compound	symmetry	method	remark	formation energy per atom [eV atom⁻¹]
tetragonal TiRh2Al3	P4/mmm	OFR2	-	-0.84
orthorhombic KCa2TaO5	Immm	LDA	-	-3.26
tetragonal Ti2Al	I4/mmm	LDA	-	-0.27
Be2Ge2PBi2As	P1	HSE06	-	-0.01
hexagonal Au2SbTe	P-6m2	MACE-MPA-0 (machine-learned potential)	-	-0.03
orthorhombic MgAgZn2	Cmmm	MACE-MPA-0 (machine-learned potential)	-	-0.06
WZrTi2N4	Pmm2	HSE06	doubtful: it includes the strain energy of another functional's geometry	-1.33
W5Pt	Cmmm	RPA@r2SCAN	doubtful: it includes the strain energy of another functional's geometry	0.13
rhombohedral TlCu2InCl6	R-3	vdW-DF-cx	-	-0.94
monoclinic Rb2BaSn2Te4	C2/m	MS1	-	-0.95
cubic FeNi7	Fm-3m	OFR2	doubtful: it includes the strain energy of another functional's geometry	-0.03
monoclinic RbCsAg3AuAs2	Cm	r2SCAN+SOC	-	-0.25